compound, method, remark, jump rate per path along the easiest diffusion direction at 25 °C [s⁻¹], jump rate per path along the easiest diffusion direction at 100 °C [s⁻¹], jump rate per path along the easiest diffusion direction at 250 °C [s⁻¹], jump rate per path along the easiest diffusion direction at 400 °C [s⁻¹]
bismuth adatom on platinum (100), transition-state theory on r²SCAN+rVV10, this method missed its lab check on barriers, 1.6e-06, 0.0069, 94, 18000
a single W adatom on Au(111) under 3% of biaxial tension, transition-state theory on r²SCAN+rVV10, "not checked against measurements; the adatom is metastable, as it's lower once it enters or rearranges the surface", 4e+08, 2.4e+09, 1.9e+10, 5.9e+10